Computed values

Task: estimate the r2SCAN result for V on Si's site at the Si core of the basal 90° Shockley partial in SiC in P63mc (4H polytype, Burgers vector 1/3⟨1-100⟩, line along ⟨11-20⟩, glide plane (0001), core structure: glide set, with the single-period reconstruction, one defect per 12.3 Å of line).
Answer: distance from V to its nearest atom (at the core, charge 0) 1.90 Å, Löwdin charge of V (at the core, charge 0) 1.01 e, Hirshfeld moment of V (at the core, charge 0) 1.02 μB, distance of its best site from the core's centre (charge 0) 1.1 Å and excess Voronoi volume of its best site in the clean core (charge 0) 10.5 %

Task: estimate the r2SCAN result for V substituting for Si at an undissociated 60° dislocation in silicon in #227 (Burgers vector 1/2⟨110⟩, line along ⟨110⟩, glide plane (111), core structure: glide set, with a 5/7 ring and its core atoms paired along the line, one defect per 15.4 Å of line).
Answer: distance from V to its nearest atom (in the bulk, charge -1) 2.43 Å, Löwdin charge of V (in the bulk, charge -1) 0.72 e and Hirshfeld moment of V (in the bulk, charge -1) 1.90 μB